Computed values

| Formula | System | Theory | Remark | Shear domain wall energy (Frenkel-Kontorova model) [eV/nm] | Line energy of a tensile domain wall in the Frenkel-Kontorova model [eV/nm] | Tensile domain wall width (Frenkel-Kontorova model) [nm] |
|---|---|---|---|---|---|---|
| antiparallel bilayer of CdI2-type ZnBr2 sliding from AbC AcB to AbC BaC stacking | atomic planes listed from the bottom, A/B/C for anions and a/b/c for cations | LDA | not checked against measurements | 0.410 | 0.721 | 6.01 |